Computed values

Q: What does EV93 give for B4P3As [I-42m] (under uniaxial strain of -3% in the [001] direction, other dimensions fixed)?
A: The calculated min. direct gap is 1.040 eV.

Q: What does GGA-PBEsol give for Sr4Hf3O10 [I4/mmm]?
A: The calculated Eg is 3.6 eV.

Task: estimate the GGA-PBEsol result for NaCl-type barium sulfide (+2.4% isotropic strain within the (111) plane).
Answer: calculated min. direct gap 2.135 eV
In experiments on unstrained BaS (NaCl structure, Fm-3m), the smallest direct gap is 3.94 eV (2 K, at X).

Task: estimate the HSE06 hybrid DFT result for Zr3Se [Cmcm] (fixed Ti3Se cell).
Answer: electronic density of states near the Fermi level (within about 0.2 eV) 0.392 states/eV per atom

Task: estimate the r2SCAN meta-GGA result for MgZnSnAl2 [I4mm].
Answer: volume 20 Å³/atom

Q: What does GGA-PBEsol give for TaRu4Al3 [P4/mmm]?
A: The formation energy per atom is -0.7 eV per atom.

Q: What does SevenNet-l3i5 (machine-learned potential) give for Pb5HgS3Te3 [P3m1]?
A: The lowest q = 0 optical phonon frequency ν_opt (minus sign if imaginary) is -26.37 1/cm.

Q: What does HSEsol give for In2P2SnO8 [P-3]?
A: The calculated Eg is 3.8 eV.

Q: What does r2SCAN meta-GGA give for YMnSb2 [P4/nmm]?
A: The calculated Eg is 0.0 eV.

Task: estimate the GGA-PBEsol result for Hf8GaN4 [I4/m].
Answer: volume 15 Å³/atom

Task: estimate the GGA-PBEsol result for SrIr2Si2 [I4/mmm] (-1.5% uniaxial strain along [100]).
Answer: calculated Eg 0.0 eV

Q: What does MS2 give for CuGa2AsSe2 [I-4m2]?
A: The volume is 22 Å³/atom.